Calculated properties

PBEsol, quasi-harmonic to first order run on La3TiSb5 (space group P63/mcm, No. 193) finished: average αL (PBEsol, 300–1000 K) = 13.4 ppm/°C, αL (directional mean, 300 K, PBEsol) = 13.1 ppm/°C, average Grüneisen parameter at 300 K (PBEsol) = 1.73, (∂P/∂T)_V at 300 K from PBEsol = 2.63 MPa/K
PBEsol, quasi-harmonic to first order run on NbSiSb (space group P4/nmm) finished: average αL (PBEsol, 300–1000 K) = 8.4 ppm/°C, αL (directional mean, 300 K, PBEsol) = 7.8 ppm/°C, average Grüneisen parameter at 300 K (PBEsol) = 1.61
PBEsol, quasi-harmonic to first order run on NbP2 (space group C2/m, No. 12) finished: average αL (PBEsol, 300–1000 K) = 5.9 ppm/°C, αL (directional mean, 300 K, PBEsol) = 5.2 ppm/°C, average Grüneisen parameter at 300 K (PBEsol) = 1.12, (∂P/∂T)_V at 300 K from PBEsol = 2.54 MPa/K
PBEsol, quasi-harmonic to first order run on Ti2Be17 (space group R-3m, No. 166) finished: average αL (PBEsol, 300–1000 K) = 13.3 ppm/°C, αL (directional mean, 300 K, PBEsol) = 9.9 ppm/°C, average Grüneisen parameter at 300 K (PBEsol) = 1.20, (∂P/∂T)_V at 300 K from PBEsol = 3.68 MPa/K
PBEsol, quasi-harmonic to first order run on PmAlSi (space group I41md) finished: average αL (PBEsol, 300–1000 K) = 10.6 ppm/°C, αL (directional mean, 300 K, PBEsol) = 9.7 ppm/°C, average Grüneisen parameter at 300 K (PBEsol) = 1.46
PBEsol, quasi-harmonic to first order run on filled skutterudite LaRu4P12 finished: average αL (PBEsol, 300–1000 K) = 7.2 ppm/°C, αL (directional mean, 300 K, PBEsol) = 6.3 ppm/°C, average Grüneisen parameter at 300 K (PBEsol) = 1.43, (∂P/∂T)_V at 300 K from PBEsol = 3.30 MPa/K
PBEsol, quasi-harmonic to first order run on LuB4 (space group P4/mbm, No. 127) finished: average αL (PBEsol, 300–1000 K) = 7.9 ppm/°C, αL (directional mean, 300 K, PBEsol) = 6.0 ppm/°C, average Grüneisen parameter at 300 K (PBEsol) = 1.29, (∂P/∂T)_V at 300 K from PBEsol = 3.24 MPa/K